First-principles data

Formula  Method  Distance to the nearest Re atom (at the step's foot) [Å]  Bader charge (at the step's foot) [e]  Magnitude of its Hirshfeld spin moment (at the step's foot) [μB]
isolated Ir(ads) at step B (triangular microfacet) of Re(0001)  r2SCAN+rVV10  2.57  -0.68  0.00